DFT results

rev-vdW-DF2 with HSE06 band edges run on rhombohedral Bi2Se3 (space group R-3m), Re_{Bi} defect, with the pure elements as reservoirs (remark: not checked against measurements) finished: formation energy with Fermi level in mid gap = 1.94 eV, most stable charge with Fermi level in mid gap = 1 e
rev-vdW-DF2 with HSE06 band edges run on B4C (space group Cm), Se_{C} defect, on the 2a site with 6 B neighbours at a mean 1.74 Å, with the pure elements as reservoirs (remark: not converged with the cell's size; not checked against measurements) finished: formation energy with Fermi level in mid gap = 5.76 eV, most stable charge with Fermi level in mid gap = 0.00 e
rev-vdW-DF2 with HSE06 band edges run on InAlP2 (space group P-4m2), W_{i} defect, with the pure elements as reservoirs (remark: a lower state may be missing; not checked against measurements) finished: formation energy with Fermi level in mid gap = 4.71 eV, most stable charge with Fermi level in mid gap = 0.00 e
r2SCAN with HSE06 band edges run on MgZn7Se8 (space group F-43m), As_{i} defect, an ordered alloy, with the pure elements as reservoirs (remark: a lower state may be missing; not checked against measurements) finished: formation energy with Fermi level in mid gap = 3.32 eV, most stable charge with Fermi level in mid gap = 1 e
rev-vdW-DF2 with HSE06 band edges run on Al7BN8 (space group Cm), Pt on Al's site, an ordered alloy, on the 4b site with 4 N neighbours at a mean 1.90 Å, with the pure elements as reservoirs (remark: not checked against measurements) finished: formation energy with Fermi level in mid gap = 6.50 eV, most stable charge with Fermi level in mid gap = 0.00 e
rev-vdW-DF2 with HSE06 band edges run on stibnite Sb2S3 (space group Pnma), As_{Sb} defect, on the 4c site with 5 S neighbours at a mean 2.70 Å, with the pure elements as reservoirs (remark: not checked against measurements) finished: formation energy with Fermi level in mid gap = 0.38 eV, most stable charge with Fermi level in mid gap = 0.00 e
rev-vdW-DF2 with HSE06 band edges run on alpha-MoO3 (space group Pnma), B_{Mo} defect, with the pure elements as reservoirs (remark: not checked against measurements) finished: formation energy with Fermi level in mid gap = 3.82 eV, most stable charge with Fermi level in mid gap = 1 e
HSE06 hybrid DFT run on Al2SbAs (space group P-4m2), B_{Al} defect, an ordered alloy, with the pure elements as reservoirs (remark: not checked against measurements) finished: formation energy with Fermi level in mid gap = 2.16 eV, most stable charge with Fermi level in mid gap = 0.00 e, formation energy with Fermi level at valence band top (charge 0) = 2.16 eV
r2SCAN with HSE06 band edges run on GaP, Ca_{Ga} defect, with the pure elements as reservoirs (remark: not checked against measurements) finished: formation energy with Fermi level in mid gap = 0.63 eV, most stable charge with Fermi level in mid gap = -1 e
rev-vdW-DF2 with HSE06 band edges run on HfZrO4 (space group P-1), Pt on Hf's site, an ordered alloy, with the pure elements as reservoirs (remark: not checked against measurements) finished: formation energy with Fermi level in mid gap = 10.22 eV, most stable charge with Fermi level in mid gap = 0.00 e
HSE06 hybrid DFT run on InAl3P4 (space group P-43m), H on P's site, an ordered alloy, with the pure elements as reservoirs (remark: not checked against measurements) finished: formation energy with Fermi level in mid gap = 3.40 eV, most stable charge with Fermi level in mid gap = 0.00 e, formation energy with Fermi level at valence band top (charge +2) = 1.44 eV, formation energy with Fermi level at valence band top (charge 0) = 3.40 eV, formation energy with Fermi level at valence band top (charge -1) = 5.51 eV, formation energy with Fermi level at valence band top (charge -2) = 7.81 eV
r2SCAN+rVV10 with HSE06 band edges run on In3AlAs4 (space group P-43m), Gd_{Al} defect, an ordered alloy, with the pure elements as reservoirs (remark: the guest's 4f shell is frozen; not checked against measurements) finished: formation energy with Fermi level in mid gap = -0.70 eV, most stable charge with Fermi level in mid gap = 0.00 e
rev-vdW-DF2 with HSE06 band edges run on CdTe, Al_{Cd} defect, with the pure elements as reservoirs (remark: not checked against measurements) finished: formation energy with Fermi level in mid gap = -0.20 eV, most stable charge with Fermi level in mid gap = 1 e
r2SCAN with HSE06 band edges run on WO3 (space group P21/c), Cd_{W} defect, with the pure elements as reservoirs (remark: not checked against measurements) finished: formation energy with Fermi level in mid gap = 10.27 eV, most stable charge with Fermi level in mid gap = 0.00 e
r2SCAN+rVV10 with HSE06 band edges run on 2H-MoTe2 (space group P63/mmc), Fe on Mo's site, with the pure elements as reservoirs (remark: not checked against measurements) finished: formation energy with Fermi level in mid gap = 1.93 eV, most stable charge with Fermi level in mid gap = 0.00 e
rev-vdW-DF2 with HSE06 band edges run on wurtzite CdS (space group P63mc), Sc_{Cd} defect, with the pure elements as reservoirs (remark: not checked against measurements) finished: formation energy with Fermi level in mid gap = -2.97 eV, most stable charge with Fermi level in mid gap = 1 e